crystal & space group & case & method & result \\
\hline
WLi4O5 & P-1, #2 & N incorporated on the O sublattice, site 2i at 0.17 0.81 0.57, in the growth that favours it most & r²SCAN with HSE06 band edges & formation energy with Fermi level at valence band top (charge +3) -2.29 eV; formation energy with Fermi level at valence band top (charge +2) -1.24 eV; formation energy with Fermi level at valence band top (charge 0) 2.37 eV; formation energy with Fermi level at valence band top (charge -1) 4.05 eV \\
(001)-oriented In3SbTe2 surface & Immm, #71 & outermost layer Te, subsurface In & r²SCAN+rVV10 & work function 4.5 eV \\